Calculated properties

formula & method & smallest bond length between C of the adsorbate and Ru of the surface [angstrom] & length of the longest C-H bond within the adsorbed species [angstrom] & r(C–C) within the adsorbate [angstrom] \\
\hline
adsorbed C2H4 on Ru(10-11) & rev-vdW-DF2 & 2.15 & 1.14 & 1.46 \\